DFT results

The reaction Cu* + CO(g) → Cu(CO)* at a top Cu atom (originally bonded to 3 I) on CuI(110) (1.52 nm² cell) was studied in RPBE//r2SCAN+rVV10 (remark: not checked against measurements), where its reaction energy of the ligand's uptake equals -0.58 eV.

Within r2SCAN+rVV10, one Ru adatom on free-standing monolayer 1H-MoS2 with two S vacancies, one per face at the closest possible separation, under 2% biaxial tensile strain (where the adatom comes to rest) (remark: this method missed its lab check) is found to have a distance from the sheet's mid-plane of 1.85 Å.

the gas-phase dissociation TiCl2(OtBu) → TiCl2 + OtBu was studied in B2GP-PLYP-D3(BJ)//ωB97X-D3(BJ) (remark: not checked against measurements), where its bond dissociation energy at 0 K equals 4.82 eV.

Within HSE06 on r2SCAN geometries, an In atom (bonded to 6 O; 3.24 Å from the defect) at interstitial H (charge -1; as a hydroxyl; nearest metals Zn at 2.4 Å, Zn at 2.5 Å, Zn at 2.7 Å, In at 3.2 Å and Ga at 3.3 Å) in reduced-density amorphous InGaZnO4 (ρ = 5.53 g cm⁻³) (remark: such values missed their lab check, which had only other elements; a learned potential made the glass; it may ionize in a larger cell; metals trap two of the electrons, and in HSE06 such forms are almost never as stable as charge +1; includes a lasting rearrangement of the glass) is found to have a quadrupole coupling C_Q of ¹¹⁵In of -153 MHz.

Within harmonic transition-state theory on optB88-vdW//rev-vdW-DF2, the reaction Ti(CH3)2Cp2* → Ti(CH2)(CH3)Cp2* + H* on Si-terminated C54-TiSi2(111) (remark: the same calculation in rev-vdW-DF2 missed its lab check on barriers) is found to have a log10 of the forward rate constant in s⁻¹ (200 °C) of 6.3, a log10 of the forward rate constant in s⁻¹ (300 °C) of 7.3, a log10 of the forward rate constant in s⁻¹ (400 °C) of 8.0, a log10 of the backward rate constant in s⁻¹ (300 °C, per site at unit coverages) of 3.6 and a log10 of the reaction probability per collision from the gas (300 °C) of -3.3.

a short-circuited WN(0001)/Hf0.5Zr0.5O2(111)/WN(0001) capacitor with a polar Pca2_1 film and W-terminated electrodes (monodomain ordered-alloy ferroelectric 6 cation layers thick, NiAs-type WN constrained to its in-plane lattice, abrupt interfaces, polarization with respect to Fm-3m fluorite) was studied in HSE06 band edges on the r2SCAN+rVV10 line-up (remark: this method missed its lab check), where its electron barrier (interface that the polarization points away from) equals 1.78 eV, its electron barrier (interface that the polarization points toward) equals 2.41 eV, its hole barrier (interface that the polarization points away from) equals 3.95 eV and its hole barrier (interface that the polarization points toward) equals 3.32 eV.

Within r2SCAN-D4//PBE0-D3(BJ), the gas-phase reaction YFCl2 → YCl2 + F (remark: not checked against measurements) is found to have a bond dissociation enthalpy at 298 K of 658.2 kJ/mol.

solid Al(C7H9N)Cl3 (C7H9N has SMILES Cc1cncc(C)c1) (hypothetical molecular crystal, P-1, primitive cell containing 2 f.u., structure prototype: the Ga analog) was studied in rev-vdW-DF2 (remark: this method missed its lab check on differences between like compounds; probably too high, as the crystal has no thermal expansion or disorder; a very soft mode may overstate the entropy and pressure), where its sublimation entropy at 298 K and 1 bar equals 226 J/(mol K).

Within harmonic transition-state theory on RPBE//rev-vdW-DF2, Mo(NH2)I2* + H* → Mo(NH2)I* + HI* on the Mo/N-terminated β-Mo2N(001) surface (remark: the program warned about an electronic state; the barrier may be far too high, as the path may not begin at the reactant's lowest pose; probably too high; only an estimate, as no saddle converged) is found to have a log10 of the forward rate constant in s⁻¹ (200 °C, per site at unit coverages) of -10.4, a log10 of the forward rate constant in s⁻¹ (300 °C, per site at unit coverages) of -6.1, a log10 of the forward rate constant in s⁻¹ (400 °C, per site at unit coverages) of -3.0 and a log10 of the backward rate constant in s⁻¹ (300 °C, per site at unit coverages) of 7.3.

Within HSE06, an O vacancy in a stack of monoclinic HfO2(010) between TiN(001) electrodes (4.2 Å from the electrode's outer plane at interface 2, in the monoclinic HfO2, at a site bonded to 3 Hf, 9.4×10¹³ per cm²) (remark: one site in one model; includes another atom's leaving its site; not checked against measurements) is found to have a formation energy at the electrode's Fermi level (against O2 molecules) of 6.00 eV, a scavenging energy to move this site's O into the electrode (negative if favourable) (on an inner site of the electrode's N, which is pushed towards the interface or into it) of 6.37 eV, a scavenging energy to move this site's O into the electrode (negative if favourable) (in a vacancy of N that the electrode already has) of 1.99 eV and an energy to move this site's O to the nearer interface (negative if favourable) of 0.21 eV.

Within transition-state theory on ωB97M-V//PBE0-D3(BJ), the gas-phase reaction PF3 + H2O → PF2(OH) + HF (remark: not checked against measurements; the barrier from the reactants' complex may be much higher) is found to have a log10 of the rate per molecule in s⁻¹ under 100 Pa of the co-reactant (200 °C) of -12.1, a log10 of the rate per molecule in s⁻¹ under 100 Pa of the co-reactant (300 °C) of -9.5 and a log10 of the rate per molecule in s⁻¹ under 100 Pa of the co-reactant (400 °C) of -7.6.

Within harmonic transition-state theory on r2SCAN+rVV10//rev-vdW-DF2, the reaction Mo(CH2CHCH2)3* → Mo(CH2CHCH2)2* + CH2CHCH2* on Mo(110) (remark: the same calculation in rev-vdW-DF2 missed its lab check on barriers) is found to have a log10 of the forward rate constant in s⁻¹ (200 °C) of 12.2, a log10 of the forward rate constant in s⁻¹ (300 °C) of 12.3, a log10 of the forward rate constant in s⁻¹ (400 °C) of 12.4 and a log10 of the backward rate constant in s⁻¹ (300 °C, per site at unit coverages) of 0.2.